First-principles data

crystal & symmetry & theory & result & measured \\
\hline
Cs3TlV2Cl9 & C2/m & r2SCAN+U+rVV10 & Neel temperature 9.4 K & - \\
Sc8PtAl2 & Immm & DFT-r2SCAN & Neel temperature 274 K; mean field temperature 392 K; Curie Weiss temperature 284 K; magnon bandwidth 436 meV; fastest magnon speed 29 km/s & - \\
Y2Cu2O5 & Pnma & DFT-r2SCAN & Neel temperature 44 K; magnon bandwidth 141 meV; fastest magnon speed 31 km/s & - \\
PbEuTe2 & P4/mmm & r2SCAN+U & Neel temperature 20 K; mean field temperature 28 K; Curie Weiss temperature -24 K; magnon bandwidth 2.3 meV; fastest magnon speed 1.2 km/s & - \\
AlVO3 & P-1 & DFT-r2SCAN & Neel temperature 84 K; mean field temperature 185 K; Curie Weiss temperature -98 K; magnon bandwidth 66 meV; fastest magnon speed 17 km/s; slowest magnon speed 2.3 km/s & - \\
MgCoIrGa & F-43m & DFT-r2SCAN & Neel temperature 526 K; fastest magnon speed 210 km/s & - \\
Sr2Pb2GdCu3O8 & P4/mmm & DFT-r2SCAN & Neel temperature 234 K; mean field temperature 405 K & Sr2Pb2GdCu3O8 (phase not stated): Néel temperature = 2.3 K (Gd sublattice ordering) \\
La2NiIrO6 & P-1 & DFT-r2SCAN & Neel temperature 59 K; mean field temperature 95 K; Curie Weiss temperature 8.3 K; magnon bandwidth 71 meV; fastest magnon speed 8.0 km/s; slowest magnon speed 3.7 km/s & - \\